crystal & symmetry & system & method & lowest optical phonon at the zone centre (negative if imaginary) [cm⁻¹] \\
\hline
TaW$_2$Al & No. 225 & - & PET-OMat-S (machine-learned potential) & 90.49 \\
AgIn5 & P4/mmm & - & PET-OMAD-S (machine-learned potential) & 17.31 \\
LaCuGe & P-6m2 & +1.5% biaxial strain in the (0001) plane & WC & 95.03 \\
Ga$_3$AlBAs$_5$ & No. 160 & - & GFN1-xTB (tight binding) & 32.26 \\
Cu4Hg2SiGeS8 & Amm2 & - & SevenNet-l3i5 (machine-learned potential) & 38.04 \\
CaLaAuGa & F-43m & - & PBEsol & 62.91 \\
FeCo$_9$Pd$_2$ & No. 156 & - & EAM (force field) & 30.19 \\
HfTa$_3$Cr$_4$ & No. 123 & - & PET-OMat-S (machine-learned potential) & 86.70 \\